orthorhombic Cs3O4 [Fdd2] by r2SCAN (remark: the magnetic order is undecided) -> largest atomic moment 0.18 μB, magnetisation 0.07 T, size of the spin polarisation at Fermi level 100 %, lead of parallel spins over the best other order 0.0 meV per magnetic atom